RPBE + transition-state theory with r²SCAN vibrations predicts that Al vacancy in Al3Zr [I4/mmm] (D023 structure) (remark: the same calculation in r2SCAN missed its lab check on diffusion in compounds) has a log10 of the defect's own diffusion coefficient in cm²/s at 300 °C (along c) of -10.7.
PBEsol + transition-state theory with r²SCAN vibrations predicts that the Si vacancy on Ni/Si-terminated fluorite NiSi2(331) (ideal bulk truncation, energetically most favorable termination) (remark: the same calculation in r2SCAN missed its lab check on pure metals' adatoms; this ideal face wouldn't be stable in equilibrium) has a log10 of the defect's own diffusion coefficient in cm²/s at 300 °C (along [-110]) of -10.6.
r²SCAN + transition-state theory with r²SCAN vibrations predicts that V_Pt–V_Si complex in tetragonal diplatinum silicide [I4/mmm, #139] (remark: this method missed its lab check on diffusion in compounds) has a log10 of the defect's own diffusion coefficient in cm²/s at 300 °C (in the basal plane) of -12.0.
r²SCAN + transition-state theory with r²SCAN vibrations predicts that the Si self-interstitial (Si(i)) in orthorhombic dinickel silicide [Pnma, #62] (remark: this method missed its lab check on diffusion in compounds; its lowest form is Si on Ni's site plus Ni interstitial) has a log10 of the defect's own diffusion coefficient in cm²/s at 300 °C (along b) of -8.8.
PBEsol + transition-state theory with r²SCAN vibrations gives the Si adatom on Si-terminated ThSi2-type LaSi2(112) (ideal cut, lowest-energy termination) (remark: the same calculation in r2SCAN missed its lab check on pure metals' adatoms; a lower path may exist; this ideal face wouldn't be stable in equilibrium) a log10 of the defect's own diffusion coefficient in cm²/s at 300 °C (along [-110]) of -14.0.
r²SCAN + transition-state theory with r²SCAN vibrations predicts that Si vacancy in Zr2Si [I4/mcm] (remark: this method missed its lab check on diffusion in compounds; a lower path may exist) has a log10 of the defect's own diffusion coefficient in cm²/s at 300 °C (in the basal plane) of -48.5.
PBEsol + transition-state theory with r²SCAN vibrations gives the Rh adatom on the Rh/Si-terminated (101) surface of MnP-type RhSi (surface atoms displaced to the lowest-energy structure found in the as-cut cell) (remark: the same calculation in r2SCAN missed its lab check on pure metals' adatoms) a log10 of the defect's own diffusion coefficient in cm²/s at 300 °C (along [010]) of -13.0, a log10 of the surface mass-transport diffusivity δD in cm³/s at 100 °C (along [010], stoichiometric crystal) of -42.8, a log10 of the surface mass-transport diffusivity δD in cm³/s at 300 °C (along [010], stoichiometric crystal) of -31.4 and a log10 of the surface mass-transport diffusivity δD in cm³/s at 400 °C (along [010], stoichiometric crystal) of -28.3.
PBEsol + transition-state theory with r²SCAN vibrations predicts that the Al adatom on La-terminated C15 Al2La(331) (ideal cut, lowest-energy termination) (remark: the same calculation in r2SCAN missed its lab check on pure metals' adatoms; a lower path may exist; this ideal face wouldn't be stable in equilibrium) has a log10 of the defect's own diffusion coefficient in cm²/s at 300 °C (across [-110]) of -18.1.
r²SCAN + transition-state theory with r²SCAN vibrations gives the Si adatom on the Si termination of C40-NbSi2(10-10) (surface atoms displaced to the lowest-energy structure found in the as-cut cell) (remark: this method missed its lab check on pure metals' adatoms) a log10 of the defect's own diffusion coefficient in cm²/s at 300 °C (across [010]) of -10.8, a log10 of the surface mass-transport diffusivity δD in cm³/s at 100 °C (across [010], stoichiometric crystal) of -25.3, a log10 of the surface mass-transport diffusivity δD in cm³/s at 300 °C (across [010], stoichiometric crystal) of -19.8 and a log10 of the surface mass-transport diffusivity δD in cm³/s at 400 °C (across [010], stoichiometric crystal) of -18.2.
RPBE + transition-state theory with r²SCAN vibrations gives an Al vacancy defect (Vac(Al)) in tetragonal tantalum trialuminide [I4/mmm, #139] (Al3Ti-type structure) (remark: the same calculation in r2SCAN missed its lab check on diffusion in compounds) a log10 of the defect's own diffusion coefficient in cm²/s at 300 °C (in the basal plane) of -10.4.
r²SCAN + transition-state theory with r²SCAN vibrations gives the Ta monovacancy on the Si termination of CuAl2-type Ta2Si(211) (ideal, unreconstructed surface) (remark: this method missed its lab check on pure metals' adatoms; may include the magnetism of the slab's underside; uses lower magnetic states in which it wasn't relaxed; another, rearranged cut of this plane is lower; this ideal face wouldn't be stable in equilibrium) a log10 of the defect's own diffusion coefficient in cm²/s at 300 °C (across [-111]) of -29.9.
RPBE + transition-state theory with r²SCAN vibrations predicts that Al_Pt–V_Pt defect complex in cubic PtAl [P213, #198] (remark: the same calculation in r2SCAN missed its lab check on diffusion in compounds) has a log10 of the defect's own diffusion coefficient in cm²/s at 300 °C of -21.2.
RPBE + transition-state theory with r²SCAN vibrations gives Ru_Al–V_Al defect complex in tetragonal Ru2Al3 [I4/mmm, #139] (remark: the same calculation in r2SCAN missed its lab check on diffusion in compounds; its lowest form is Ru vacancy plus 2 × Ru on Al's site; a lower path may exist; uses lower magnetic states in which it wasn't relaxed) a log10 of the defect's own diffusion coefficient in cm²/s at 300 °C (along c) of -21.3.
PBEsol + transition-state theory with r²SCAN vibrations gives a single Si adatom on the Os/Si-terminated surface of the CsCl-type OsSi(110) slab (ideal, unreconstructed surface) (remark: the same calculation in r2SCAN missed its lab check on pure metals' adatoms; this ideal face wouldn't be stable in equilibrium) a log10 of the defect's own diffusion coefficient in cm²/s at 300 °C (across [001]) of -6.8, a log10 of the surface mass-transport diffusivity δD in cm³/s at 100 °C (across [001], stoichiometric crystal) of -20.2, a log10 of the surface mass-transport diffusivity δD in cm³/s at 300 °C (across [001], stoichiometric crystal) of -16.9 and a log10 of the surface mass-transport diffusivity δD in cm³/s at 400 °C (across [001], stoichiometric crystal) of -16.0.
r²SCAN + transition-state theory with r²SCAN vibrations predicts that surface V_Ni on NiSi(010) (MnP prototype, Ni/Si termination) (ideal, unreconstructed surface) (remark: this method missed its lab check on pure metals' adatoms; its lowest form is Si vacancy plus Ni vacancy plus Si on Ni's site plus Ni adatom; a lower path may exist; a lower form of the defect may exist; this ideal face wouldn't be stable in equilibrium) has a log10 of the defect's own diffusion coefficient in cm²/s at 300 °C (along [100]) of -7.3, a log10 of the surface mass-transport diffusivity δD in cm³/s at 100 °C (along [100], stoichiometric crystal) of -20.2, a log10 of the surface mass-transport diffusivity δD in cm³/s at 300 °C (along [100], stoichiometric crystal) of -16.1 and a log10 of the surface mass-transport diffusivity δD in cm³/s at 400 °C (along [100], stoichiometric crystal) of -15.0.
RPBE + transition-state theory with r²SCAN vibrations predicts that the Rh self-interstitial (Rh(i)) in orthorhombic Rh2Si [Pnma, #62] (remark: the same calculation in r2SCAN missed its lab check on diffusion in compounds) has a log10 of the defect's own diffusion coefficient in cm²/s at 300 °C (along c) of -5.5.
r²SCAN + transition-state theory with r²SCAN vibrations gives V_Pt–V_Al complex in trigonal Pt2Al3 [P-3m1, #164] (remark: this method missed its lab check on diffusion in compounds; a lower path may exist; an unusually large prefactor, for which the harmonic approximation is untested) a log10 of the defect's own diffusion coefficient in cm²/s at 300 °C (along c) of -21.5.
r²SCAN + transition-state theory with r²SCAN vibrations predicts that the Lu adatom on the Lu/Si-terminated (001) surface of CrB-type LuSi (ideal, unreconstructed surface) (remark: this method missed its lab check on pure metals' adatoms; uses lower magnetic states in which it wasn't relaxed; this ideal face wouldn't be stable in equilibrium) has a log10 of the defect's own diffusion coefficient in cm²/s at 300 °C (along [100]) of -15.5, a log10 of the surface mass-transport diffusivity δD in cm³/s at 100 °C (along [100], stoichiometric crystal) of -52.9, a log10 of the surface mass-transport diffusivity δD in cm³/s at 300 °C (along [100], stoichiometric crystal) of -37.7 and a log10 of the surface mass-transport diffusivity δD in cm³/s at 400 °C (along [100], stoichiometric crystal) of -33.5.
r²SCAN + transition-state theory with r²SCAN vibrations predicts that Al self-adatom on fcc Al(210) (ideal, unreconstructed surface) (remark: this method missed its lab check; this ideal face wouldn't be stable in equilibrium) has a log10 of the defect's own diffusion coefficient in cm²/s at 300 °C (along [001]) of -7.3.
PBEsol + transition-state theory with r²SCAN vibrations predicts that V_Ti–V_Si complex in orthorhombic titanium monosilicide [Pnma, #62] (remark: the same calculation in r2SCAN missed its lab check on diffusion in compounds) has a log10 of the defect's own diffusion coefficient in cm²/s at 300 °C (along a) of -15.8.
r²SCAN + transition-state theory with r²SCAN vibrations predicts that Al–vacancy pair on the V sublattice in tetragonal vanadium trialuminide [I4/mmm, #139] (Al3Ti-type structure) (remark: this method missed its lab check on diffusion in compounds; uses lower magnetic states in which it wasn't relaxed) has a log10 of the defect's own diffusion coefficient in cm²/s at 300 °C (along c) of -39.9.
r²SCAN + transition-state theory with r²SCAN vibrations gives the Si adatom on Si-terminated C40 TaSi2(10-11) (top atoms shifted to the lowest form found in the cut's own cell) (remark: this method missed its lab check on pure metals' adatoms) a log10 of the defect's own diffusion coefficient in cm²/s at 300 °C (across [010]) of -7.0, a log10 of the surface mass-transport diffusivity δD in cm³/s at 100 °C (across [010], stoichiometric crystal) of -20.5, a log10 of the surface mass-transport diffusivity δD in cm³/s at 300 °C (across [010], stoichiometric crystal) of -17.0 and a log10 of the surface mass-transport diffusivity δD in cm³/s at 400 °C (across [010], stoichiometric crystal) of -16.0.
r²SCAN + transition-state theory with r²SCAN vibrations predicts that the Al vacancy on Al/Nb-terminated D022 Al3Nb(112) (ideal, unreconstructed surface) (remark: this method missed its lab check on pure metals' adatoms; its lowest form is Nb vacancy plus Nb on Al's site; uses lower magnetic states in which it wasn't relaxed) has a log10 of the defect's own diffusion coefficient in cm²/s at 300 °C (along [11-1]) of -16.8, a log10 of the surface mass-transport diffusivity δD in cm³/s at 100 °C (along [11-1], stoichiometric crystal) of -52.8, a log10 of the surface mass-transport diffusivity δD in cm³/s at 300 °C (along [11-1], stoichiometric crystal) of -37.4 and a log10 of the surface mass-transport diffusivity δD in cm³/s at 400 °C (along [11-1], stoichiometric crystal) of -33.2.
RPBE + transition-state theory with r²SCAN vibrations gives the Ru adatom on hcp Ru(10-12) (ideal cut, lowest-energy termination) (remark: the same calculation in r2SCAN missed its lab check; uses lower magnetic states in which it wasn't relaxed) a log10 of the defect's own diffusion coefficient in cm²/s at 300 °C (across [010]) of -16.5, a log10 of the surface mass-transport diffusivity δD in cm³/s at 100 °C (across [010]) of -36.2, a log10 of the surface mass-transport diffusivity δD in cm³/s at 300 °C (across [010]) of -26.9 and a log10 of the surface mass-transport diffusivity δD in cm³/s at 400 °C (across [010]) of -24.4.
RPBE + transition-state theory with an assumed prefactor gives the Sc adatom on Al/Sc-terminated C15 Al2Sc(110) (ideal bulk truncation, energetically most favorable termination) (remark: the same calculation in r2SCAN missed its lab check on pure metals' adatoms; its lowest form is Sc on Al's site plus Al adatom; no saddle was resolved above the path's highest minimum; the saddle point is unconfirmed; uses lower magnetic states in which it wasn't relaxed; this ideal face wouldn't be stable in equilibrium) a log10 of the defect's own diffusion coefficient in cm²/s at 300 °C (along [-110]) of -16.7, a log10 of the surface mass-transport diffusivity δD in cm³/s at 100 °C (along [-110], stoichiometric crystal) of -39.4, a log10 of the surface mass-transport diffusivity δD in cm³/s at 300 °C (along [-110], stoichiometric crystal) of -28.8 and a log10 of the surface mass-transport diffusivity δD in cm³/s at 400 °C (along [-110], stoichiometric crystal) of -25.8.
r²SCAN + transition-state theory with r²SCAN vibrations predicts that the Al adatom on Al/Y-terminated D019 Al3Y(0001) (ideal, unreconstructed surface) (remark: this method missed its lab check on pure metals' adatoms; this ideal face wouldn't be stable in equilibrium) has a log10 of the defect's own diffusion coefficient in cm²/s at 300 °C of -8.4.
PBEsol + transition-state theory with r²SCAN vibrations predicts that the Re self-interstitial (Re(i)) in tetragonal Re2Al [I4/mmm, #139] (remark: the same calculation in r2SCAN missed its lab check on diffusion in compounds; a lower path may exist) has a log10 of the defect's own diffusion coefficient in cm²/s at 300 °C (in the basal plane) of -8.4.
PBEsol + transition-state theory with r²SCAN vibrations predicts that the Cu adatom on Al/Cu-terminated D513 Cu2Al3(10-10) (ideal bulk truncation, energetically most favorable termination) (remark: the same calculation in r2SCAN missed its lab check on pure metals' adatoms; its lowest form is Cu on Al's site plus Al adatom; a lower form of the defect may exist; this ideal face wouldn't be stable in equilibrium) has a log10 of the defect's own diffusion coefficient in cm²/s at 300 °C (across [010]) of -10.0, a log10 of the surface mass-transport diffusivity δD in cm³/s at 100 °C (across [010], stoichiometric crystal) of -26.0, a log10 of the surface mass-transport diffusivity δD in cm³/s at 300 °C (across [010], stoichiometric crystal) of -20.5 and a log10 of the surface mass-transport diffusivity δD in cm³/s at 400 °C (across [010], stoichiometric crystal) of -18.9.
r²SCAN + transition-state theory with r²SCAN vibrations gives a single Sc adatom on L12-Al3Sc(100) with mixed Al/Sc termination (ideal bulk truncation, energetically most favorable termination) (remark: this method missed its lab check on pure metals' adatoms; uses lower magnetic states in which it wasn't relaxed) a log10 of the defect's own diffusion coefficient in cm²/s at 300 °C of -5.5, a log10 of the surface mass-transport diffusivity δD in cm³/s at 100 °C (stoichiometric crystal) of -48.6, a log10 of the surface mass-transport diffusivity δD in cm³/s at 300 °C (stoichiometric crystal) of -34.8 and a log10 of the surface mass-transport diffusivity δD in cm³/s at 400 °C (stoichiometric crystal) of -31.0.
PBEsol + transition-state theory with r²SCAN vibrations gives the Ir monovacancy on the Si termination of MnP-type IrSi(011) (ideal bulk truncation, energetically most favorable termination) (remark: the same calculation in r2SCAN missed its lab check on pure metals' adatoms; the perfect crystal would probably distort at 0 K; a lower path may exist; the crystal distorts easily, so it may depend on the cell) a log10 of the defect's own diffusion coefficient in cm²/s at 300 °C (across [100]) of -23.5.
r²SCAN + transition-state theory with r²SCAN vibrations gives a Hf vacancy defect (Vac(Hf)) in tetragonal dihafnium silicide [I4/mcm, #140] (remark: this method missed its lab check on diffusion in compounds) a log10 of the defect's own diffusion coefficient in cm²/s at 300 °C (in the basal plane) of -18.9.
RPBE + transition-state theory with r²SCAN vibrations gives the Al self-interstitial (Al(i)) in monoclinic AuAl [P21/m, #11] (β = 92°) (remark: the same calculation in r2SCAN missed its lab check on diffusion in compounds; the barrier is too low for transition-state theory; a lower path may exist) a log10 of the defect's own diffusion coefficient in cm²/s at 300 °C (along b) of -4.2.